Computed values

TiVP [No. 189] | hybrid DFT (HSE06) | density of states within about 0.2 eV of the Fermi level 0.885 states/eV per atom
Mg2ZrAu4Ge [No. 123], at the lattice parameters of Mg2ZrRh4Ge | rVV10 | density of states within about 0.2 eV of the Fermi level 0.438 states/eV per atom
La2NiZn [No. 225] | hybrid DFT (HSE06) | density of states within about 0.2 eV of the Fermi level 0.602 states/eV per atom | mean Fermi velocity 5.021 10⁵ m/s
Ta3S2 [I4/mmm] | sX-LDA | density of states within about 0.2 eV of the Fermi level 0.373 states/eV per atom
Ti3Al5 [No. 123], at the lattice parameters of Ti3Pd5 | hybrid DFT (HSE06) | density of states within about 0.2 eV of the Fermi level 0.575 states/eV per atom
Nb5C2N3 [No. 187] | hybrid DFT (HSE06) | density of states within about 0.2 eV of the Fermi level 0.320 states/eV per atom
Pb2Ge3C [No. 8], under 6 GPa | hybrid DFT (HSE06) | density of states within about 0.2 eV of the Fermi level 0.055 states/eV per atom
MoPt2-type WPt2 | OFR2 | density of states within about 0.2 eV of the Fermi level 0.559 states/eV per atom | mean Fermi velocity 5.566 10⁵ m/s
FeSi-type PtAl, under uniaxial strain of +3.6% in the [111] direction | r²SCAN-L | density of states within about 0.2 eV of the Fermi level 0.223 states/eV per atom | energy relative to the unstrained cell 10.67 meV/atom | uniaxial stress, positive in tension 6.362 GPa
LiPtIn2 [No. 225] | DFT (PBEsol) | density of states within about 0.2 eV of the Fermi level 0.251 states/eV per atom | mean Fermi velocity 10.83 10⁵ m/s | shear modulus (Hill average) 35.45 GPa | Young's modulus (Hill average) 95.05 GPa | elastic constant C11 119.4 GPa | elastic constant C12 89.52 GPa
Tl2Ga2AlAs5 [No. 160] | AM05 | density of states within about 0.2 eV of the Fermi level 0.034 states/eV per atom
Nb2CN [No. 36] | BLYP | density of states within about 0.2 eV of the Fermi level 0.575 states/eV per atom
TiPd2Zn [No. 139] | DFT (r2SCAN) | density of states within about 0.2 eV of the Fermi level 0.692 states/eV per atom | mean Fermi velocity 1.618 10⁵ m/s | Drude plasma energy (mean over directions) 1.970 eV | Drude plasma energy (in the basal plane) 1.883 eV | Drude plasma energy (along c) 2.134 eV | resistivity times mean free path, ρλ (mean over directions) 47.91 10⁻¹⁶ Ω m²
Zr2Ni2Si [No. 71] | rev-vdW-DF2 | density of states within about 0.2 eV of the Fermi level 0.894 states/eV per atom
TaSi2 [No. 63], at the lattice parameters of HfSi2 | DFT (LDA) | density of states within about 0.2 eV of the Fermi level 0.443 states/eV per atom
W5Al [No. 123], at the lattice parameters of Cr5Al | hybrid DFT (HSE06) | density of states within about 0.2 eV of the Fermi level 0.511 states/eV per atom